## Zr2Ir3In2 (R-3m)
r2SCAN results
mean imaginary part of the interband dielectric function from 800 to 2500 nm: 24